the gas-phase dissociative electron attachment e⁻ + Pt(CO)3(CNMe) → Pt(CO)3⁻ + CNMe (CNMe: methyl isocyanide) was studied in r2SCAN-D4//ωB97X-D3(BJ) (remark: not checked against measurements), where its thermochemical threshold at 0 K equals -0.61 eV.